First-principles data

Task: estimate the DFT (PBE) result for the (100) surface of IrNiSi2 [Pmn21] (5.2 Å film).
Answer: mean nearest-neighbour distance 2.311 Å, separation of the film's two opposite outermost atomic planes 3.425 Å and smallest interatomic separation 2.269 Å

Q: What does r2SCAN meta-GGA give for the tetragonal WO₃(100) surface [P4/ncc, tetragonal] (thickness t = 7.9 Å)?
A: The mean nearest-neighbour distance is 1.765 Å, the separation of the film's two opposite outermost atomic planes is 7.886 Å and the smallest interatomic separation is 1.696 Å.

Q: What does DFT (PBE) give for the AgCo(11-20) surface [R-3m, rhombohedral] (thickness t = 6.8 Å)?
A: The mean nearest-neighbour distance is 2.505 Å, the separation of the film's two opposite outermost atomic planes is 5.735 Å and the smallest interatomic separation is 2.266 Å.

Task: estimate the PBE+D3(BJ) result for a nanosheet of GaInO₂ [P3m1, trigonal] (layer count 3).
Answer: mean nearest-neighbour distance 1.984 Å, thickness between the outermost atoms 18.42 Å and mean interlayer distance 7.283 Å

Task: estimate the DFT (PBEsol) result for the LiRbF₂(001) surface [C2/c, monoclinic] (thickness t = 11.6 Å).
Answer: mean nearest-neighbour distance 2.045 Å, separation of the film's two opposite outermost atomic planes 10.50 Å and smallest interatomic separation 1.746 Å

Q: What does DFT-LDA give for the InSc₂Y₂N₅(100) surface [C2/m, monoclinic] (thickness t = 9.4 Å)?
A: The mean nearest-neighbour distance is 2.129 Å, the separation of the film's two opposite outermost atomic planes is 8.120 Å and the smallest interatomic separation is 1.990 Å.

Q: What does DFT (PBEsol) give for the Au(111) surface [Im-3m, cubic] (thickness t = 8.4 Å)?
A: The mean nearest-neighbour distance is 2.717 Å, the separation of the film's two opposite outermost atomic planes is 6.854 Å and the smallest interatomic separation is 2.692 Å.

Task: estimate the DFT (PBE) result for the (11-20) surface of Sn2GeSeTe2 [P3m1] (6.5 Å film).
Answer: mean nearest-neighbour distance 2.736 Å, separation of the film's two opposite outermost atomic planes 4.390 Å and smallest interatomic separation 2.565 Å